A Ta atom (in Cl4Ta; bonded to 4 Cl, and to 2 Ru of the surface) of the adsorbed product of the step TaCl5 → TaCl4* + Cl* on clean (0001) surface of ruthenium (coverage 0.99 × 10¹⁴ cm⁻²) was studied in r2SCAN+rVV10 (remark: the product may have lower forms), where its shortest Ta–Cl bond length equals 2.30 Å, its largest bonded Ta–Cl distance equals 2.45 Å, its shortest Ta–Ru_surf bond distance equals 2.38 Å, its Ta-Ru bond length to surface (max) equals 2.95 Å and its vertical offset Δz from the highest non-H atom of the pre-adsorption surface equals 2.2 Å.
Within r2SCAN+rVV10, a Ta atom (in Cl3Ta; bonded to 3 Cl, and to Si and 2 Ni of the surface) of reacted TaCl5 (split into Cl3Ta (on Ni and Si) and 2 × Cl (on Si)) on bare Pnma-NiSi(010) (shortest cell edge along b) (coverage 0.89 × 10¹⁴ cm⁻²) (remark: the thin slab distorts; the surface is metastable, as it has a lower form; other products may be lower) is found to have a shortest Ta–Cl bond length of 2.28 Å, a largest bonded Ta–Cl distance of 2.36 Å, a distance from adsorbate Ta to the bonded surface Si atom of 2.46 Å, a shortest Ta–Ni_surf bond distance of 2.51 Å, a Ta-Ni bond length to surface (max) of 2.86 Å and a vertical offset Δz from the highest non-H atom of the pre-adsorption surface of 2.1 Å.
Within r2SCAN+rVV10, a Ta atom (in Cl4Ta; bonded to 4 Cl, and to 2 Ru and 2 Al of the surface) of reacted TaCl5 (split into Cl4Ta (on Al and Ru) and Cl (on Al and Ru)) on clean RuAl(110) surface (coverage 1.00 × 10¹⁴ cm⁻²) (remark: other products may be lower) is found to have a shortest Ta–Cl bond length of 2.31 Å, a largest bonded Ta–Cl distance of 2.65 Å, a shortest Ta–Ru_surf bond distance of 2.49 Å, a Ta-Ru bond length to surface (max) of 2.62 Å, a shortest Ta–Al_surf bond distance of 3.09 Å and a Ta-Al bond length to surface (max) of 3.11 Å.
A Ta atom (in Cl5Ta; bonded to 5 Cl, and to O of the surface) of reacted TaCl5 (inserted into a surface Si-O bond) on dried amorphous SiO2 substrate with exposed, strained silicon sites and 1.4 × 10¹⁴ free OH groups per cm² (coverage 0.69 × 10¹⁴ cm⁻²) was studied in r2SCAN+rVV10 (remark: one small patch, and a learned potential made the glass; the surface is metastable, as it has a lower form; other products may be lower), where its shortest Ta–Cl bond length equals 2.26 Å, its largest bonded Ta–Cl distance equals 2.74 Å, its distance from adsorbate Ta to the bonded surface O atom equals 1.92 Å and its vertical offset Δz from the highest non-H atom of the pre-adsorption surface equals 0.0 Å.